Simulation summary

PmNd2Na3Te6 (C2/m)
functional: r2SCAN+rVV10
b-axis hole mass mh,b: 0.50 m_e
mh* along a: 0.51 m_e
hole effective mass perpendicular to the ab plane: 1.3 m_e

Ga4Au2Ba3 (C2/m)
functional: DFT (r2SCAN)
absorptive part of the interband relative permittivity at 0.5 eV: 49
absorptive part of the interband relative permittivity at 0.75 eV: 35
absorptive part of the interband relative permittivity at 1 eV: 25
absorptive part of the interband relative permittivity at 1.25 eV: 24
absorptive part of the interband relative permittivity at 1.5 eV: 20
absorptive part of the interband relative permittivity at 2 eV: 11